DFT results

Task: estimate the B1WC result for Cd1 Mg1 O3 Zn1 (P3m1) (-0.5% equibiaxial strain in (0001)).
Answer: calculated direct band gap 1.815 eV

Task: estimate the HSE06 result for Al1 Cu1 Hg2 Se4 (I$\bar{4}$).
Answer: calculated direct band gap 0.868 eV and directionally averaged hole effective mass (harmonic mean) 0.230 m_0